Simulation summary

Calculations on Zn on C's site in 4H-SiC in P63mc (4H polytype, hexagonal (h) C site, neutral, 2 unpaired electrons, 1e20 defects/cm³) with PBEsol (partly with r2SCAN force constants) + T-matrix and Boltzmann transport (remark: the same calculation in r2SCAN missed its lab check; leaves out scattering by the defect's spin or reorientation; from a small supercell, whose images affect the defect strongly; sensitive to a small gap between the defect's levels) yield a mean phonon-defect scattering rate (2 THz) of 3.1 ns⁻¹, a mean phonon-defect scattering rate (3 THz) of 73 ns⁻¹, a mean phonon-defect scattering rate (4 THz) of 310 ns⁻¹, a mean phonon-defect scattering rate (6 THz) of 250 ns⁻¹, a mean phonon-defect scattering rate (8 THz) of 190 ns⁻¹ and a mean phonon-defect scattering rate (12 THz) of 160 ns⁻¹.
Calculations on the gas-phase reaction GaH2F⁻ → GaH2⁻ + F with ωB97M-V//ωB97X-D3(BJ) (remark: not checked against measurements) yield a dissociation energy at 0 K of 4.92 eV.